| formula | system | functional | remark | result |
|---|---|---|---|---|
| H-covered Si(111) | neutral Te atom on Si's site, 1.15 nm² cell | RPBE//r2SCAN+rVV10 | r2SCAN+rVV10 missed its lab check; includes a rearrangement of the surface | E$_{seg}$, L8 → L2 (negative if favorable) -0.62 eV; segregation energy to the third atomic layer, referenced to the eighth layer (negative if favorable) -0.27 eV |
| H/3C-SiC(001)-2×1 | neutral O atom on C's site, 1.52 nm² cell | rev-vdW-DF2//r2SCAN+rVV10 | r2SCAN+rVV10 missed its lab check; includes a rearrangement of the surface | E$_{seg}$, L8 → L2 (negative if favorable) -0.59 eV; segregation energy from the eighth atomic layer to the fourth atomic layer (between the dimer rows) (negative if favourable) 0.14 eV; segregation energy from the eighth atomic layer to the fourth atomic layer (under a dimer row) (negative if favourable) 0.30 eV; energy of segregation from the 8th to the 6th atomic layer (negative when favoured) 0.02 eV |